Simulation summary

ωB97M-V without VV10//ωB97X-D3(BJ) gives gaseous MoCl3(OMe) (name: trichloro(methoxo)molybdenum) a dipole moment of 3.31 D.
PBE0-D3(BJ) predicts that gaseous P(vinyl)Cl2 has a dipole moment of 2.48 D, a HOMO energy of -7.63 eV, a calculated HOMO-LUMO gap of 6.07 eV, a zero-point energy of 121.7 kJ/mol, a standard entropy at 298 K of 342 J/(mol K) and a harmonic wavenumber of the strongest infrared band of 489 cm-1.
ωB97M-V without VV10//ωB97X-D3(BJ) predicts that gaseous TiCp(NMe2)3 (name: (cyclopentadienyl)tris(dimethylamido)titanium) has a dipole moment of 0.23 D.
PBE0-D3(BJ) gives gaseous WCp(CO)2(NO) a dipole moment of 4.54 D, a HOMO energy of -6.31 eV, a calculated HOMO-LUMO gap of 4.51 eV, a zero-point energy of 289.1 kJ/mol, a standard entropy at 298 K of 445 J/(mol K) and a harmonic wavenumber of the strongest infrared band of 1822 cm-1.
ωB97M-V without VV10//ωB97X-D3(BJ) predicts that gaseous SnH(NH2) (name: amidohydridotin) has a dipole moment of 0.80 D.
ωB97M-V without VV10//ωB97X-D3(BJ) predicts that gaseous ScBr3 (name: scandium tribromide) has a dipole moment of 0.01 D.
ωB97M-V without VV10//ωB97X-D3(BJ) predicts that gaseous MoOI2 (name: diiodooxomolybdenum) has a dipole moment of 0.10 D.
ωB97M-V without VV10//ωB97X-D3(BJ) predicts that gaseous GeMe(NH2)3 (name: triamino(methyl)germane) has a dipole moment of 1.15 D.
PBE0-D3(BJ) predicts that gaseous [BCl2(NMe2)]2 has a dipole moment of 1.53 D, a HOMO energy of -8.16 eV, a calculated HOMO-LUMO gap of 7.84 eV, a zero-point energy of 488.3 kJ/mol, a standard entropy at 298 K of 472 J/(mol K) and a harmonic wavenumber of the strongest infrared band of 836 cm-1.
PBE0-D3(BJ) gives gaseous MgCp(NiPr2) a dipole moment of 0.28 D, a HOMO energy of -5.21 eV, a calculated HOMO-LUMO gap of 4.88 eV, a zero-point energy of 727.6 kJ/mol, a standard entropy at 298 K of 521 J/(mol K) and a harmonic wavenumber of the strongest infrared band of 801 cm-1.
PBE0-D3(BJ) gives gaseous HfF4(NHMe2) a dipole moment of 5.67 D, a HOMO energy of -8.99 eV, a calculated HOMO-LUMO gap of 8.39 eV, a zero-point energy of 272.8 kJ/mol, a standard entropy at 298 K of 445 J/(mol K) and a harmonic wavenumber of the strongest infrared band of 618 cm-1.
PBE0-D3(BJ) predicts that gaseous CuCp(OH2) has a dipole moment of 5.63 D, a HOMO energy of -5.20 eV, a calculated HOMO-LUMO gap of 3.87 eV, a zero-point energy of 281.8 kJ/mol, a standard entropy at 298 K of 381 J/(mol K) and a harmonic wavenumber of the strongest infrared band of 457 cm-1.
rev-vdW-DF2 predicts that gaseous Ga(C14H26N3)(Et)2 (C14H26N3 has SMILES CC(C)(C)NCc1ccc(CNC(C)(C)C)[n-]1) (from the crystal with space group P21/c, 4 formula units per primitive cell, hypothetical packing copied from the Al analogue) has a dipole moment of 2.45 D, a mean Ga-N bond length of 2.235 Å and a mean Ga-C bond length of 1.989 Å.
PBE0-D3(BJ) gives gaseous Nb(OH)5 a dipole moment of 1.40 D, a HOMO energy of -8.68 eV, a calculated HOMO-LUMO gap of 7.06 eV, a zero-point energy of 175.0 kJ/mol, a standard entropy at 298 K of 400 J/(mol K) and a harmonic wavenumber of the strongest infrared band of 710 cm-1.
PBE0-D3(BJ) predicts that gaseous NiCp2 has a dipole moment of 0.00 D, a HOMO energy of -5.26 eV, a calculated HOMO-LUMO gap of 4.28 eV, a zero-point energy of 439.7 kJ/mol, a standard entropy at 298 K of 398 J/(mol K) and a harmonic wavenumber of the strongest infrared band of 796 cm-1.
PBE0-D3(BJ) gives gaseous GeH2(py) (py: pyridine) a dipole moment of 6.48 D, a HOMO energy of -5.44 eV, a calculated HOMO-LUMO gap of 3.48 eV, a zero-point energy of 274.9 kJ/mol, a standard entropy at 298 K of 365 J/(mol K) and a harmonic wavenumber of the strongest infrared band of 1860 cm-1.
PBE0-D3(BJ) predicts that gaseous AlEt2Cl has a dipole moment of 2.15 D, a HOMO energy of -7.33 eV, a calculated HOMO-LUMO gap of 6.66 eV, a zero-point energy of 343.1 kJ/mol, a standard entropy at 298 K of 403 J/(mol K) and a harmonic wavenumber of the strongest infrared band of 629 cm-1.
ωB97M-V without VV10//ωB97X-D3(BJ) predicts that gaseous GeH2 (name: germylene) has a dipole moment of 0.32 D.
PBE0-D3(BJ) gives gaseous [B(NHMe)3]2 a dipole moment of 0.56 D, a HOMO energy of -5.90 eV, a calculated HOMO-LUMO gap of 5.66 eV, a zero-point energy of 894.4 kJ/mol, a standard entropy at 298 K of 639 J/(mol K) and a harmonic wavenumber of the strongest infrared band of 1565 cm-1.
rev-vdW-DF2 predicts that gaseous Al(iPr-guan)3 (from the crystal with space group P-1, 2 formula units per primitive cell, hypothetical packing copied from the In analogue) has a dipole moment of 0.03 D, a lowest harmonic wavenumber of 49 cm-1 and a mean Al-N bond length of 2.036 Å.
PBE0-D3(BJ) predicts that gaseous [AgI]2 has a dipole moment of 0.03 D, a HOMO energy of -7.08 eV, a calculated HOMO-LUMO gap of 4.85 eV, a zero-point energy of 4.0 kJ/mol, a standard entropy at 298 K of 385 J/(mol K) and a harmonic wavenumber of the strongest infrared band of 167 cm-1.
ωB97X-D3(BJ) predicts that gaseous AlF3 has a dipole moment of 0.00 D.
ωB97M-V without VV10//ωB97X-D3(BJ) predicts that gaseous NbF4(NCO) (name: tetrafluoro(isocyanato)niobium) has a dipole moment of 0.93 D.
scalar-relativistic r2SCAN gives the isolated neutral Na–K diatomic system (lowest state identified, negative values mean the potassium end is negative) a dipole moment (0.4 Å apart) of -0.07 D, a dipole moment (0.45 Å apart) of 0.58 D, a dipole moment (0.5 Å apart) of 0.60 D, a dipole moment (0.6 Å apart) of 0.45 D, a dipole moment (0.7 Å apart) of 1.06 D and a dipole moment (0.8 Å apart) of 3.10 D.